First-principles data

[r2SCAN+SOC] ScHf5N5 (P-1, no. 2), C_N center (site 2 of 3), sublattice concentration 1/15: density of states within about 0.4 eV of the Fermi level = 0.302 states/eV per atom
[SG4] Nb4Co6SiGe (P-6m2, no. 187): density of states within about 0.4 eV of the Fermi level = 1.160 states/eV per atom